First-principles data

Q: What does r²SCAN+rVV10 give for InLaO (space group #129) (partner: Al(111))?
A: The work of adhesion to Al(111) (r2SCAN+rVV10) is 1.91 J m⁻² and the ratio of work of adhesion to work of cohesion for the interface with Al(111) (DFT, r2SCAN+rVV10) is 0.873.

Q: What does r²SCAN+rVV10 give for SnHf3O8 (space group #3)?
A: The work of adhesion to Al(111) (r2SCAN+rVV10) is 2.30 J m⁻² and the ratio of work of adhesion to work of cohesion for the interface with Al(111) (DFT, r2SCAN+rVV10) is 1.05.

Task: estimate the r²SCAN+rVV10 result for ThLa3As4 (space group #65).
Answer: work of adhesion to Al(111) (r2SCAN+rVV10) 1.17 J m⁻² and ratio of work of adhesion to work of cohesion for the interface with Al(111) (DFT, r2SCAN+rVV10) 0.532

Task: estimate the r²SCAN+rVV10 result for LaMg6Ge2 (space group C2/m) (partner: Al(111)).
Answer: work of adhesion to Al(111) (r2SCAN+rVV10) 1.56 J m⁻², ratio of work of adhesion to work of cohesion for the interface with Al(111) (DFT, r2SCAN+rVV10) 0.712 and interface energy with Al(111) (r2SCAN+rVV10) 0.29 J m⁻²